With harmonic transition-state theory on rev-vdW-DF2, we obtain for the reaction Rh(EtCp)(chd)* → Rh(cyclo[C(CHCH3)CHCHCHCH])(chd)* + H* on Rh(211) precovered with 7.9 O per nm² (1.78 nm² cell, chd: 1,3-cyclohexadiene) (remark: this method missed its lab check on clean surfaces' barriers; the layer rearranges into a higher form than its reference, and a lower one may exist; an adsorbate's ring lies on the surface, and has nearly left its metal; may be too fast, as any rise to the separated fragments isn't counted) a log10(kf/s⁻¹) at 200 °C of 6.3, a log10(kf/s⁻¹) at 300 °C of 7.5 and a log10(kf/s⁻¹) at 400 °C of 8.3.
With harmonic transition-state theory on r²SCAN+rVV10//rev-vdW-DF2, we obtain for the step Ir(CH2CHCH2)(CO)3* + O* → Ir(CH2CHCH2)(CO)2* + CO2* on Ir(211) with a preadsorbed O coverage of 7.7 nm⁻² (1.82 nm² of surface per periodic cell) (remark: the same calculation in rev-vdW-DF2 missed its lab check on clean surfaces' barriers; an adsorbed state may be short-lived; it may split as it lands; the barrier may be too high, as the path starts above the reactants' lowest state; a lower path, on which other bonds change too, may exist; may be too fast, as any rise to the separated fragments isn't counted) a log10 of the forward rate constant in site⁻¹ s⁻¹ at 200 °C and unit coverages of 2.6, a log10 of the forward rate constant in site⁻¹ s⁻¹ at 300 °C and unit coverages of 4.3 and a log10 of the forward rate constant in site⁻¹ s⁻¹ at 400 °C and unit coverages of 5.5.
With harmonic transition-state theory on r²SCAN+rVV10//rev-vdW-DF2, we obtain for the SiH3CH3* → SiH2CH3* + H* elementary reaction on Si-terminated MnP-type RhSi ((011) facet, axes b < a < c) with an F precoverage of 10.1 per nm² (1.58 nm² of surface per periodic cell) (remark: the same calculation in rev-vdW-DF2 missed its lab check on clean surfaces' barriers; the surface itself rearranges; the layer rearranges into a lower form than its reference; the layer has a lower arrangement that the search missed; counts from the reactant's rearranged layer; may include a further rebuilding of the surface; the barrier may be too low, as DFT didn't follow the whole path) a log10(kf/s⁻¹) at 200 °C of 12.2, a log10(kf/s⁻¹) at 300 °C of 12.2 and a log10(kf/s⁻¹) at 400 °C of 12.2.
Calculations on (CH3)3CNH2* → CH3C(CH2)(CH3)NH2* + H*, Ru(0001), 1.9 chd nm⁻² precoverage (1.59 nm² cell, chd: 1,3-cyclohexadiene) with harmonic transition-state theory on rev-vdW-DF2 (remark: this method missed its lab check on clean surfaces' barriers; may be too fast, as any rise to the separated fragments isn't counted) yield a log10(kf/s⁻¹) at 200 °C of 6.8, a log10(kf/s⁻¹) at 300 °C of 7.7 and a log10(kf/s⁻¹) at 400 °C of 8.4.
Calculations on the reaction Ti(N(CH3)2)4* → Ti(CH3NCH2)(N(CH3)2)3* + H* on Si-terminated C54-TiSi2(111) precovered with 5.5 I per nm² (1.82 nm² of surface per periodic cell) with harmonic transition-state theory on optB88-vdW//rev-vdW-DF2 (remark: the same calculation in rev-vdW-DF2 missed its lab check on clean surfaces' barriers; the barrier may be too high, as the path starts above the reactants' lowest state; may be too fast, as any rise to the separated fragments isn't counted) yield a log10(kf/s⁻¹) at 200 °C of 5.0, a log10(kf/s⁻¹) at 300 °C of 6.3 and a log10(kf/s⁻¹) at 400 °C of 7.1.
Calculations on the reaction Hf(N(CH3)2)3Cp(NH)* → Hf(HN(CH3)2)(N(CH3)2)2CpN* on Hf/N-terminated HfN(100) with harmonic transition-state theory on r²SCAN+rVV10//rev-vdW-DF2 (remark: the same calculation in rev-vdW-DF2 missed its lab check on barriers) yield a log10(kf/s⁻¹) at 200 °C of -17.0, a log10(kf/s⁻¹) at 300 °C of -11.5, a log10(kf/s⁻¹) at 400 °C of -7.7 and a 300 °C reverse rate constant, log10(k/s⁻¹) of -3.3.
With harmonic transition-state theory on rev-vdW-DF2, we obtain for AlI3* dissociation to AlI2* and I* on the Al/Rh-terminated RhAl(110) surface at a preadsorbed Al coverage of 15.8 nm⁻² (1.01 nm² of surface per periodic cell) (remark: this method missed its lab check on clean surfaces' barriers; the surface itself rearranges; may be too fast, as any rise to the separated fragments isn't counted) a log10(kf/s⁻¹) at 200 °C of 10.7, a log10(kf/s⁻¹) at 300 °C of 11.0, a log10(kf/s⁻¹) at 400 °C of 11.2 and a log10 of the fraction of gas-phase collisions with the surface that lead to reaction at 300 °C of 0.0.
With harmonic transition-state theory on rev-vdW-DF2, we obtain for Al(CH3)2Cl* → Al(CH3)Cl* + CH3* on the (110) face of IrAl, Al/Ir-terminated, with 9.8 F nm⁻² preadsorbed (1.02 nm² of surface per periodic cell) (remark: this method missed its lab check on clean surfaces' barriers; the surface itself rearranges; the layer rearranges into a higher form than its reference, and a lower one may exist; an adsorbed state may be short-lived; it may split as it lands; the layer has a lower arrangement that the search missed; the barrier may be too high, as the path starts above the reactants' lowest state; the saddle has no imaginary mode on a rigid slab; the search may have missed a lower arrangement of the layer; may include a further rebuilding of the surface; an earlier saddle may be higher; may be too fast, as any rise to the separated fragments isn't counted; further bonds break past the saddle) a log10(kf/s⁻¹) at 200 °C of 8.2, a log10(kf/s⁻¹) at 300 °C of 9.0 and a log10(kf/s⁻¹) at 400 °C of 9.6.